Within r²SCAN, LaAuO$_{3}$ (No. 57) is found to have a per cent change in a-axis length for a unit-cell volume change of 1 per cent of 0.48, an axial strain ε$_{b}$ (%) at a volume strain of 1% of 0.39 and a Δc/c$_{0}$ in percent at a ΔV/V$_{0}$ of 1% of 0.13.